With HSE06, we obtain for Tc at the Sn position in rutile tin(IV) oxide [P42/mnm, No. 136] (charge +1, spin 1, about C2h symmetry, nucleus: Sn with 6 O at 2.05 to 2.13 Å, 3.2 Å from the atom with the most spin, mean of 2 alike) (remark: the isotropic part lacks core polarization) an isotropic ¹¹⁹Sn hyperfine coupling constant A_iso of -302 MHz and an axial component b of the tin-119 hyperfine tensor (A∥ = A_iso + 2b) of -7.93 MHz.